Task: estimate the ωB97M-V//r²SCAN+rVV10 result for the reaction N-H* + HfCp(NMe2)3 → N-Hf(C5H5)(NMe2)2* + HNMe2 (HfCp(NMe2)3 = (cyclopentadienyl)tris(dimethylamido)hafnium) on amorphous Si3N4 with surface densities of 4.3 NH2 and 4.3 NH per nm² (slab cell with a surface area of 1.16 nm²) (remark: r2SCAN+rVV10 missed its lab check on barriers; a lower, reacted state exists; its edge-sharing tetrahedra may be unusually reactive; one patch of a glass that a learned potential made; the slab has a lower form).
Answer: activation energy from the adsorbed state 0.67 eV

Q: What does optB88-vdW//r²SCAN+rVV10 give for the reaction Mo(PhEt)2 → MoC8H10(H)* + C8H10* (addition of the surface's O-H to its PhEt ligand and its Mo, with what it took from the surface in brackets, in which further bonds part too; Mo(PhEt)2 = bis(ethylbenzene)molybdenum) on O-covered TiN(111) (1 ML O in the sites the next N layer would occupy), 1/3 of the O carrying H (slab cell with a surface area of 1.62 nm²) (remark: r2SCAN+rVV10 missed its lab check on barriers)?
A: The activation energy from the adsorbed state is 2.01 eV and the transition-state level, with the zero of energy at the separated reactants is 0.50 eV.

Task: estimate the ωB97M-V//r²SCAN+rVV10 result for the reaction SiMe2(nOct)(NMe2) → SiMe2(nOct)* + NMe2* (SiMe2(nOct)(NMe2) = (dimethylamino)dimethyl(octyl)silane) on OH-terminated amorphous HfO2 (6.7 OH nm⁻²) (slab cell with a surface area of 2.39 nm²) (remark: r2SCAN+rVV10 missed its lab check on barriers; includes a rearrangement of the surface; one patch of a glass that a learned potential made).
Answer: activation energy from the adsorbed state 1.41 eV

Q: What does optB88-vdW//r²SCAN+rVV10 give for the reaction C6H5S* + H2O → PhSH + OH* at a full inhibitor layer of benzenethiol (bound by PhSH → C6H5S* + ½ H2; 2.0 per nm²) on bare W(110) (1.48 nm² cell) (remark: r2SCAN+rVV10 missed its lab check on layers' densities and losses)?
A: The activation energy from the adsorbed state is 0.92 eV, the transition-state level, with the zero of energy at the separated reactants is 0.61 eV, the ΔE_rxn (separated reactants → adsorbed products) is 0.39 eV, the ΔE_r for non-interacting reactants going to non-interacting products is 2.93 eV, the net reaction energy with reactants and products at infinite separation and the surface annealed is 2.73 eV and the energy of desorption of the volatile product is 2.54 eV.

Task: estimate the optB88-vdW//r²SCAN+rVV10 result for the reaction Co(CO)3(NO) → Co(CO)2(NO)* + CO* on bare Co(0001) (0.84 nm² cell) (remark: r2SCAN+rVV10 missed its lab check on barriers).
Answer: activation energy from the adsorbed state 0.07 eV and transition-state level, with the zero of energy at the separated reactants -2.44 eV

Task: estimate the HSE06-D3(BJ)//r²SCAN+rVV10 result for the reaction Mo(CO)2(NO)* + H2 → MoH(CO)2(NO)* + H* (with that H on an atom that held the fragment) on amorphous SiO2 with 4.1 OH per nm², carrying the product of O-H* + Mo(MeCp)(CO)2(NO) → O-Mo(CO)2(NO)* + MeCpH (1.45 nm² cell) (remark: not checked against measurements; one patch of a glass that a learned potential made; the slab has a lower form).
Answer: activation energy from the adsorbed state 0.93 eV, transition-state level, with the zero of energy at the separated reactants 0.62 eV and ΔE_rxn (separated reactants → adsorbed products) 0.46 eV

Q: What does HSE06-D3(BJ)//r²SCAN+rVV10 give for the reaction MoCl5 → MoCl5* (in which the surface's Si-Si bond parts) on Si(100)-(2×1) with one Si–NH2 and one Si–H per dimer and all Si–NH2 sites along the same edge of the row (slab cell with a surface area of 1.18 nm²) (remark: r2SCAN+rVV10 missed its lab check on barriers; includes a rearrangement of the surface; its electronic state is in doubt; the adsorbed molecule has a nearly broken bond)?
A: The activation energy from the adsorbed state is 2.15 eV.

Task: estimate the RPBE//r²SCAN+rVV10 result for the reaction Hf(MeCp)2Me(OMe) → C14H19HfO* + H* (by C-H scission; Hf(MeCp)2Me(OMe) = methoxo(methyl)bis(methylcyclopentadienyl)hafnium) on bare Ru(0001) (1.01 nm² cell) (remark: r2SCAN+rVV10 missed its lab check on barriers; crowded by its periodic images; other bonds change too; the adsorbed molecule has a nearly broken bond).
Answer: activation energy from the adsorbed state 0.15 eV

Q: What does optB88-vdW//r²SCAN+rVV10 give for the reaction [C4H9S]* + Cu(hfac)2 → hfac* + [C4H9S]Cu(hfac) (Cu(hfac)2 = bis(hexafluoroacetylacetonato)copper) at a full inhibitor layer of butanethiol (bound by BuSH → C4H9S* + ½ H2; 6.1 per nm²), less one molecule per cell, on bare Cu(111) (1.48 nm² cell) (remark: not checked against measurements; a surface atom is drawn up, over an unknown barrier; from a constrained structure, not a true saddle; the adsorbed precursor is ionized, so this holds only at about one per cell)?
A: The activation energy from the adsorbed state is 2.06 eV.

Task: estimate the rev-vdW-DF2//r²SCAN+rVV10 result for the reaction SiH3Cl → SiH3* + Cl* (with one of the surface's OH pulled off it and onto the Si in the product's settled form, so that the unit has no bond to the surface) on OH-terminated amorphous Al2O3 (7.2 OH nm⁻²) (slab cell with a surface area of 1.11 nm²) (remark: r2SCAN+rVV10 missed its lab check on barriers; a lower path may exist; includes a surface proton's move; one patch of a glass that a learned potential made; the slab has a lower form).
Answer: activation energy from the adsorbed state 1.21 eV